Benchmark for Cs2TlFeF6 (Fm-3m)

Lattice constant a: calculated: DFT (PBE) 9.375 Å; DFT (LDA) 8.97 Å; PBE+U 9.377 Å | lab: 9.222 Å (cubic elpasolite)